## Co6OF11 [Cm]
HSE06 results
theoretical band gap: 2.7 eV